DFT results

| Crystal | Space group | Functional | Enthalpy of formation [eV per atom] |
|---|---|---|---|
| monoclinic ZrTe₂S | P2₁/m | HSE06+D3(BJ) | -1.08 |